Simulation summary

r²SCAN run on IrPd3Pt4 (I4/mmm, No. 139) finished: Fermi-level DOS including spin-orbit effects = 1.45 per eV per atom
r²SCAN run on SrRh4Sb2 (P4_2/mnm, No. 136) finished: Fermi-level DOS including spin-orbit effects = 0.66 per eV per atom
r²SCAN run on Nb14WSb (Cmmm, No. 65) finished: Fermi-level DOS including spin-orbit effects = 1.00 per eV per atom
r²SCAN run on ErHg3 (P63/mmc) finished: Fermi-level DOS including spin-orbit effects = 0.48 per eV per atom
r2SCAN+rVV10 run on Rb4PdPtAs2 (C2/m, No. 12) finished: Fermi-level DOS including spin-orbit effects = 0.27 per eV per atom
r²SCAN run on BaZn3Sn3 (R-3m) finished: Fermi-level DOS including spin-orbit effects = 0.36 per eV per atom
r²SCAN run on BaMg2IrGe (P4/mmm, No. 123) finished: Fermi-level DOS including spin-orbit effects = 0.43 per eV per atom
r²SCAN run on BaZn2InSn (P4/nmm, No. 129) finished: Fermi-level DOS including spin-orbit effects = 0.34 per eV per atom
r²SCAN run on Sc2RuPt3Si4 (P-4m2, No. 115) finished: Fermi-level DOS including spin-orbit effects = 0.33 per eV per atom, cohesive energy per atom with spin-orbit coupling (SOC) = 5.83 eV/atom
r²SCAN run on Pd2In2Bi (P4/mbm) finished: Fermi-level DOS including spin-orbit effects = 0.40 per eV per atom
r²SCAN run on Ca2Ir12Si7 (P-6, No. 174) finished: Fermi-level DOS including spin-orbit effects = 0.30 per eV per atom, cohesive energy per atom with spin-orbit coupling (SOC) = 6.16 eV/atom
r2SCAN+rVV10 run on CePo2 (P4/nmm) finished: Fermi-level DOS including spin-orbit effects = 0.30 per eV per atom
r²SCAN run on BaPdAgSn2 (P4/nmm) finished: Fermi-level DOS including spin-orbit effects = 0.48 per eV per atom
r²SCAN run on Sc5Sn3Se (P6_3/mcm, No. 193) finished: Fermi-level DOS including spin-orbit effects = 0.63 per eV per atom
r²SCAN run on MnHf3N4 (I4/mmm, No. 139) finished: Fermi-level DOS including spin-orbit effects = 0.21 per eV per atom, cohesive energy per atom with spin-orbit coupling (SOC) = 6.67 eV/atom
r²SCAN run on Au6Zn2Sn (C2/m, No. 12) finished: Fermi-level DOS including spin-orbit effects = 0.30 per eV per atom